{"formula": "ZrTiO4", "sg": "P21212", "xc": "DFT-PBEsol", "volume [Å³ per atom]": 11.3}
{"formula": "K2TaNbO6", "sg": "Pmm2", "case": "superlattice period 1 + 1", "xc": "DFT-PBE", "volume [Å³ per atom]": 13.2}